Formula, Space group, Functional, Result
RbHI₂, #140, PBEsol, "C33 11.67 GPa; C44 4.13 GPa; maximum zone-centre phonon frequency ω_max of the modelled cell 942.9 1/cm; Poisson's ratio ν_H in the Hill approximation 0.279; speed of sound (longitudinal, polycrystalline) 2.085 km s⁻¹; v_t (polycrystal) 1.155 km s⁻¹"
CaNb2Ir2, I4/mmm, PBEsol, "C33 221.5 GPa; C44 46.10 GPa; Poisson's ratio ν_H in the Hill approximation 0.348; speed of sound (longitudinal, polycrystalline) 4.803 km s⁻¹; v_t (polycrystal) 2.316 km s⁻¹; θ_D from the mean sound velocity 284.6 K"
Ca₂RhPd₃Ge₄, #115, PBEsol, C33 166.2 GPa; C44 41.96 GPa; Poisson's ratio ν_H in the Hill approximation 0.345
Ti₃Ta₃GeSi₂, #189, HSE06, "C33 269.0 GPa; C44 119.4 GPa; maximum zone-centre phonon frequency ω_max of the modelled cell 436.9 1/cm; Poisson's ratio ν_H in the Hill approximation 0.280; speed of sound (longitudinal, polycrystalline) 5.829 km s⁻¹; v_t (polycrystal) 3.224 km s⁻¹"